{"compound": "orthorhombic Sb₂S₃", "system": "Arᵢ defect", "method": "HSE06", "remark": "the guest may have taken a host atom's site; this charge state isn't settled", "d_min(Ar–S), q = +2 [angstrom]": 3.12}